At the r2SCAN meta-GGA level, MgCu2SiTe3S [#7] shows an energy relative to the composition-weighted average of MgCu2SiS4 and MgCu2SiTe4 in their Pmn21 forms of 29.41 meV per atom.